formula & symmetry & theory & remark & result \\
\hline
NaInF2Cl2 & P4/mmm & TM & - & theoretical bandgap 3.26 eV \\
Ga1 P1 Ti2 & R-3m & PET-MAD-S 1.6 (machine-learned potential) & - & ΔH$_{f}$ -0.81 eV/atom \\
As3 Ga2 In2 P1 & Pmm2 & DFT (LDA) & without LO-TO splitting & highest-frequency Γ mode without LO–TO splitting 333 1/cm \\
CoPb2I6 & C2/m & PBEsol+SOC & - & highest spin moment of any atom 2.327 Bohr magnetons; magnitude of the largest atomic orbital magnetic moment 0.267 Bohr magnetons \\